DFT results

* rhombohedral KRb3SeS4 in R3m: MACE-MPA-0 (machine-learned potential) (remark: doubtful: the cell and its end members may not have kept one structure) energy of mixing from Rb4SeS4 and K4SeS4 in the P-43m structure 1.686 meV/atom